Computed values

When atomic I adsorbed on Al-terminated θ-CuAl2(001) precovered with 6.8 CH3 per nm² (periodic surface cell of 1.46 square nanometres) is calculated with rev-vdW-DF2 (remark: the surface itself rearranges; the layer rearranges into a higher form than its reference, and a lower one may exist), the net adsorbate charge (Bader partitioning of the electron density) is -0.63 e, the ΔΦ (after minus before adsorption) is 0.00 eV and the top harmonic vibrational frequency of the adsorbed species is 98 cm-1.

When the reaction H2* → 2 H* on Al-terminated γ-TiAl(110) precovered with 7.3 I per nm² (1.37 nm² cell) is calculated with harmonic transition-state theory on r2SCAN+rVV10//rev-vdW-DF2 (remark: the same calculation in rev-vdW-DF2 missed its lab check on clean surfaces' barriers; the surface itself rearranges; the layer rearranges into a lower form than its reference; an adsorbed state may be short-lived; counts from the reactant's rearranged layer; the search may have missed a lower arrangement of the layer; may include a further rebuilding of the surface; the saddle is mainly another motion than the bond's breaking; the slab's lower magnetic state isn't used), the log10 of the forward rate coefficient in s⁻¹ at 200 °C is 2.0, the log10 of the forward rate coefficient in s⁻¹ at 300 °C is 3.4, the log10 of the forward rate coefficient in s⁻¹ at 400 °C is 4.4 and the log10 kb (s⁻¹ per site, unit coverages) at 300 °C is -11.8.